Simulation summary

When a short-circuited TaN(111)/Hf0.5Zr0.5O2(001)/TaN(111) capacitor with a polar Pca2_1 film and Ta-terminated electrodes (8 cation planes thick, ordered alloy, rock-salt TaN strained to fit the film, abrupt single-domain model, polarization counted from cubic fluorite, with 1/2 H added for each outermost cation at its top interface, polarized toward the top interface, at the interface that the polarization points toward) is calculated with r2SCAN+rVV10 (remark: not checked against measurements; an electrode reconstructed), the areal density of Hf(film)–Ta(electrode) contacts is 15.1 per nm², the length of the shortest contact between hafnium in the film and tantalum in the electrode is 2.94 Å and the average Hf(film)–Ta(electrode) contact distance is 3.47 Å. When a shorted capacitor of polar (Pca21) Hf0.5Zr0.5O2 (001) between TaC(110) electrodes (8 cation planes thick, ordered alloy, rock-salt TaC strained to fit the film, abrupt single-domain model, polarization counted from cubic fluorite, at the interface that the polarization points away from) is calculated with r2SCAN+rVV10 (remark: not checked against measurements; the film reconstructed here), the areal density of Hf(film)–Ta(electrode) contacts is 11.4 per nm², the length of the shortest contact between hafnium in the film and tantalum in the electrode is 2.97 Å and the average Hf(film)–Ta(electrode) contact distance is 3.55 Å.